According to r²SCAN+U, LiTlFe4O8 (#216) has a ρ_calc of 5.83 g/cm³ and a decomposition energy ΔEd (compound minus competing phases) of 56 meV/atom.
At the vdW-DF3-opt2 level, CsCaInS3 (#63) shows a magnetic moment of 0.0 Bohr magnetons per atom.
According to r2SCAN, YCdSnSbO7 (#74) has a K0 of 180 GPa.
At the AMSET without the carriers' screening of phonons (r²SCAN's bands fitted to HSE06's, with spin-orbit coupling) level, AgInTeSe (#24) (temperature: 900, bands: hse06, carriers: holes, doping: 19) shows a Seebeck coefficient calculated with AMSET at 900 K and a hole concentration of 10¹⁹ cm⁻³ of 442 uV/K.